BeCN$_{2}$ (space group I$\bar{4}$m2), Be self-interstitial
functional: r2SCAN, against HSE06's band edges
donor ionization energy ΔE$_{D}$ from the conduction band edge: 3.36 eV
acceptor level position above E$_{v}$: 3.53 eV
min(E$_{T}$ − E$_{V}$, E$_{C}$ − E$_{T}$) for the deepest defect level: 1.64 eV

wilkmanite (Ni$_{3}$Se$_{4}$)
functional: r2SCAN+rVV10
bulk modulus: 87 GPa

Pb$_{3}$Rh$_{5}$ (space group Pbam)
functional: DFT (r2SCAN)
shear modulus: 50 GPa
Young's modulus: 136 GPa

BiNaTe$_{2}$ (space group R$\bar{3}$m)
functional: an optimally tuned hybrid with spin-orbit coupling
computed VBM–CBM gap: 0.77 eV

CaCu4Sn2 (space group I4/mcm)
functional: DFT (r2SCAN)
cell volume per atom: 17.8 Å^3/atom

Bi$_{2}$S$_{5}$Sr$_{2}$ (space group P$\bar{3}$m1)
functional: r2SCAN+rVV10
magnetic moment: 0.00 μB/atom

CaO$_{3}$ (space group Aea2)
functional: DFT (r2SCAN)
bulk modulus: 81 GPa

N$_{6}$ScTi$_{4}$(154) (space group Cmcm)
functional: DFT (r2SCAN)
vacuum work function: 3.08 eV

GaSi3C3N (space group Pm), interstitial S
functional: DFT (r2SCAN)
ΔV on adding one S atom: 18.7 Å³
net spin moment change of the simulation cell after inserting one sulfur atom: 0.00 Bohr magnetons

CaF$_{6}$Si (space group R$\bar{3}$)
functional: DFT (r2SCAN)
bulk modulus: 12 GPa

Zr5Al2C3 (space group R-3m), (0001) surface
functional: DFT (r2SCAN)
remark: on the Zr side of (0001), nearest to Zr
energy barrier for dissociating gaseous H$_{2}$ on the surface (r²SCAN): 0.123 eV

AsIn$_{5}$P$_{4}$(101) (space group I$\bar{4}$)
functional: r2SCAN+rVV10
γ$_{surf}$: 1.00 J/m2

MgN$_{2}$Zr (space group I4$_{1}$/amd)
functional: derived from a search for surface states (r2SCAN)
remark: may differ on a face or cut of like energy
semilocal E$_{g}$(surface)/E$_{g}$(bulk): 63 %

Mg4HgS5 (space group Cmc21)
functional: DFT (r2SCAN)
electron density-of-states effective mass: 0.35 mₑ
density of states effective mass of holes m$_{dh}$: 4.81 mₑ
smallest splitting between the lowest and next conduction bands near the conduction band minimum: 0.84 eV
lightest principal electron mass: 0.33 mₑ
m*$_{e}$ along the heaviest axis: 0.40 mₑ
energy separation between the CBM and the opposite-spin conduction band edge: 0.00 eV

Ir2Ga (space group Pnma)
functional: DFT (r2SCAN)
formation enthalpy: -0.21 eV/atom

NaSnP (space group P63mc), (0001) surface
functional: r2SCAN+rVV10
remark: may be polar
γ$_{surf}$: 0.77 J/m2

Bi$_{3}$CuNb$_{12}$O$_{36}$ (space group P1)
functional: hybrid DFT (HSE06)
computed VBM–CBM gap: 1.34 eV

O$_{6}$Pd$_{3}$PtRb$_{2}$ (space group R$\bar{3}$m)
functional: hybrid DFT (HSE06)
computed smallest direct band-gap energy E$_{g}$,dir: 2.96 eV

Cu$_{2}$GeHgSe$_{3}$Te (space group Cm)
functional: the study of doping limits (r2SCAN+rVV10, against HSE06's band edges)
E$_{C}$ − E$_{F}$ at the n-type doping limit: -0.04 eV
E$_{pin}$(p-type) − E$_{VBM}$: -0.06 eV
min(n-type doping limit below CBM, p-type doping limit above VBM): -0.06 eV

Cl6 K1 Rb2 Rh1 (space group No. 164)
functional: HSEsol
computed smallest direct band-gap energy E$_{g}$,dir: 3.62 eV
crystal density: 2.71 g/cm³
energy above the convex hull of competing phases: 4 meV per atom

Ag$_{2}$CdGeSeTe$_{3}$ (space group Cm)
functional: a search for surface states (r2SCAN+rVV10)
remark: may differ on a face or cut of like energy; a learned potential puts a cut that couldn't be used 0.07 J/m² lower; a narrow gap among heavy atoms, without spin-orbit coupling
computed surface E$_{g}$ with a semi-local functional: 0.21 eV

C$_{5}$Nb$_{5}$Ti(010) (space group C2/m)
functional: DFT (r2SCAN)
γ$_{surf}$: 1.80 J/m2

GeSi$_{3}$Ti$_{2}$ (space group Pmmn), dilute solid solution of osmium
functional: DFT (r2SCAN)
enthalpy of dissolution per Os atom: 0.29 eV
osmium solution energy E$_{sol}$ at saturation: 1.63 eV
Os solute misfit volume ΔV: 2.5 Å³

wolframite-type MgMoO$_{4}$(110)
functional: r2SCAN+U
γ$_{surf}$: 0.71 J/m2